First-principles data

formula, symmetry, system, theory, remark, result
the reaction Pt(acac)2(g) + 19/2 O2(g) → Pt(s) + 6 CO2(g) + 4 CO(g) + 7 H2O(g), -, acac: acetylacetonate, r²SCAN+rVV10//rev-vdW-DF2, "this method missed its lab check, putting depositions too far uphill", electronic contribution to the reaction energy -34.71 eV; reaction Gibbs energy at 200 °C with all gaseous species at partial pressures of 1 bar -39.42 eV; reaction Gibbs energy at 300 °C with all gaseous species at partial pressures of 1 bar -40.37 eV; reaction Gibbs energy at 400 °C with all gaseous species at partial pressures of 1 bar -41.31 eV
transition state of the gas-phase abstraction Ru(CH2CHCHCH2)(PhEt) + NH2 → Ru(cyclo[C(CH2CH2)CHCHCHCHCH])(CH2CHCHCH2) + NH3, -, doublet path; PhEt: ethylbenzene, ωB97X-D3(BJ), -, absolute value of the imaginary frequency 1853 1/cm; net Hirshfeld charge on the first reactant moiety 0.09 e; α minus β electron population on the first reactant's atoms 0.49
short-circuited ZrN(111)/ZnO(0001)/ZrN(111) capacitor with a wurtzite film and Zr-terminated electrodes, -, "single-domain film of 8 cation layers, rocksalt ZrN strained to the film lattice", PBEsol on r²SCAN+rVV10 geometries, "the same calculation in r2SCAN+rVV10 missed its lab check; an interface reacted; sensitive to the k-mesh; a band edge is near the Fermi level in r2SCAN+rVV10, so carriers may spill into the film; includes any change in the interface's bonding", change in electron barrier height on polarisation reversal (pointing away from the electrode minus towards it) 0.03 eV
gaseous CH2Cl, -, name: chloromethyl radical, binary-encounter-Bethe (BEB) theory on G0W0 levels//ωB97X-D3(BJ), not checked against measurements, total electron-impact ionization cross section at 10 eV 0.0906 Å²; total electron-impact ionization cross section at 12 eV 0.269 Å²; total electron-impact ionization cross section at 15 eV 0.930 Å²; total electron-impact ionization cross section at 20 eV 2.34 Å²; total electron-impact ionization cross section at 30 eV 4.38 Å²; total electron-impact ionization cross section at 50 eV 6.01 Å²
"RhCl(CO)2(ads) on (Al,Rh)-terminated RhAl(110) with CH3CH(CH2)CH3(ads) already present at 3.0 nm⁻²", -, 1.01 nm² surface supercell, optB88-vdW//rev-vdW-DF2, the same calculation in rev-vdW-DF2 missed its lab check on clean surfaces; an adsorbed state may be short-lived; it may split as it lands, adsorption energy penalty vs. the clean surface (positive = weaker binding) 0.13 eV
SiH2ClOH + H2O → SiH2(OH)2 + HCl (gas-phase protonolysis), -, -, ωB97X-D3(BJ), -, "distance between the newly bonded Si and O atoms in the first product 1.65 Å; MBO(Si–O) for the new bond in the first product 1.20; partial atomic charge (Hirshfeld) on Si in product 1 0.46 e; length of the new hydrogen–chlorine bond in the second reaction product 1.28 Å; H-Cl Mayer BO (bond formed, product 2) 0.99"
bare W(110), -, "O atom (in C5H7O2; bonded to C, and to 2 W of the surface) of the adsorbed product of the step Cu(acac)2 → Cu(acac)* + acac*, coverage 0.88 per nm²", RPBE ΔSCF on r²SCAN+rVV10 geometries, not checked against measurements; the product may have lower forms, shift in O 1s core ionisation energy (binding energy plus adsorbate-free surface work function) relative to oxygen attached to 2 H in H2O gas -3.55 eV
(0001)-oriented α-Al2O3 with its surface hydroxylated to 15.3 bridging OH per nm², -, "C atom (in a molecule with no bond to the surface; bonded to N and 3 C; one of 2 alike) of intact adsorbed Mo(NtBu)2(NMe2)2, coverage 0.73 × 10¹⁴ cm⁻²", r²SCAN+rVV10, -, bond distance R(C–N) 1.44 Å; minimum C–C bond length 1.53 Å; max. C-C bond distance 1.54 Å; z − z(top heavy atom of the adsorbate-free surface) 3.9 Å
clean Ru(0001), -, "C atom (in C5O5W; bonded to O and W; one of 3 alike) of the adsorbed product of the step W(CO)6 → W(CO)5* + CO*, coverage 0.99 × 10¹⁴ cm⁻²", RPBE ΔSCF on r²SCAN+rVV10 geometries, "its lab check passed, but had no case like this; the product may have lower forms", C 1s core-level binding energy relative to E_F (calibrated against one experimental peak) 285.72 eV
amorphous 2:1:3 indium-gallium-zinc oxide, -, "In atom (bonded to 5 O; 3.85 Å from the defect) at an O vacancy holding one H (charge -1; as H on metal; the missing O was bonded to 1 In and 3 Zn; nearest metals In at 1.6 Å, Zn at 2.0 Å, Zn at 2.0 Å, Zn at 2.2 Å and Zn at 3.1 Å)", r²SCAN, "such values missed their lab check, which had only other elements; a learned potential made the glass; it may ionize in a larger cell; metals trap two of the electrons, and in HSE06 such forms are almost never as stable as charge +1", ¹¹⁵In NQCC (C_Q) 128 MHz; quadrupolar asymmetry parameter η_Q 0.56
anatase TiO2, -, "interstitial Pt, at the energy minimum of the migration path", PBEsol, not checked against measurements, "lowest principal value of the force dipole tensor at defect charge q = +2, Fermi level at the top of the valence band (positive when it dilates the crystal) 11.6 eV; intermediate principal value of the elastic dipole tensor (positive = expansive) for charge state +2, Fermi level at the VBM 13.6 eV; highest principal component of the elastic dipole tensor, P_max (charge state +2, Fermi level at the valence band maximum, positive for expansion of the host) 13.6 eV"
β-Si3N4(0001) with 6.0 NH2 and 6.0 NH per nm², -, "etch step (*N)2(*NH)Si(SH) + HF(g) → (*N)2SiF(SH) + *NH2 (HF breaking the Si-N back bond (to *NH)), 1.50 nm² cell", r²SCAN+rVV10, the path runs on past a lower adduct, change in the slab's outward dipole per simulation cell from the unreacted surface to the products before desorption -0.24 e Å
wurtzite GaN, P63mc, "Fe on Ga's site next to Li on Ga's site, charge -2, spin 5/2, about Cs symmetry", DD-PBE0 on HSE06 geometries, -, combined contribution of all iron atoms to the net spin magnetisation 4.04 electrons; combined contribution of all gallium atoms to the net spin magnetisation 0.12 electrons; combined contribution of all lithium atoms to the net spin magnetisation 0.01 electrons; combined contribution of all nitrogen atoms to the net spin magnetisation 0.83 electrons
"bare CoSi2(111), ending in a Si-Co-Si trilayer", -, "I atom (bonded to Si, and to Co of the surface) of intact adsorbed SiI4, coverage 0.91 per nm²", r²SCAN+rVV10, "at best metastable, as a reacted form is lower", bond distance R(I–Si) 2.60 Å; length of the I-Co bond to the substrate 2.71 Å; z − z(top heavy atom of the adsorbate-free surface) 2.3 Å
the aqueous cleavage of the Si-H bond of SiH2(NH2)-H (a cluster model of hydrogen-rich nitride or polysilazane) by F⁻, -, "3 further explicit waters, etchant at 1 mol/L, associative path", ωB97M-V/SMD//B3LYP-D4, this method missed its lab check; the change with temperature is unreliable, largest free energy barrier at 80 °C measured from the reactants or any preceding minimum 75.4 kJ/mol; log10 of the per-bond transition state theory rate in s⁻¹ at 80 °C in 1 M etchant 1.7
amorphous 3:1:2 indium-gallium-zinc oxide, -, "O atom (neighbours Ga at 1.84 Å (which has 4 O), Zn at 1.95 Å (4 O), Ga at 1.96 Å (5 O); 2.96 Å from the defect) at an O vacancy (charge 0; the missing O was bonded to 1 In, 1 Ga and 2 Zn; nearest metals In at 1.4 Å, Zn at 1.8 Å, Zn at 2.6 Å, Ga at 3.0 Å and Ga at 3.6 Å)", r²SCAN with half a core hole, such values missed their lab check; a learned potential made the glass, E_onset(with defect) − E_onset(without defect) for the same atom's O K-edge absorption -0.35 eV; defect-induced shift of the same atom's O K-edge absorption centroid 0.25 eV